First-principles data

Calculations on interstitial Ir in 4H-SiC in P63mc (net spin 1 μB at charge 0 and 0 μB at charge -1) with hybrid DFT (HSE06) yield a mass-weighted structural difference ΔQ = (Σ mi ΔR_i²)^½ between charge states 0 and -1 of 2.48 amu^½ Å and a ΔR_max between charge states 0 and -1 of 0.18 Å. With hybrid DFT (HSE06), we obtain for a substitutional Ru impurity at the Hf site (RuHf) in monoclinic hafnium oxide (net spin 2 μB at charge +2 and 3 μB at charge +1) a mass-weighted structural difference ΔQ = (Σ mi ΔR_i²)^½ between charge states +2 and +1 of 4.12 amu^½ Å and a ΔR_max between charge states +2 and +1 of 0.42 Å. With hybrid DFT (HSE06), we obtain for V_O near the SiO2/Si(001) interface, model 2 (2.5 Å into the amorphous SiO2 from interface 1, at a site bonded to 2 Si) (remark: one site in one model; one charge is only metastable; this method missed its lab check; includes rebonding) a mass-weighted atomic displacement on charge capture or emission, ΔQ (+2/0) of 16.0 amu^½ Å. Calculations on interstitial Au in α-quartz SiO2 in P3221 (net spin 1 μB at charge +2 and 0 μB at charge +1) with hybrid DFT (HSE06) yield a mass-weighted structural difference ΔQ = (Σ mi ΔR_i²)^½ between charge states +2 and +1 of 3.05 amu^½ Å and a ΔR_max between charge states +2 and +1 of 0.30 Å.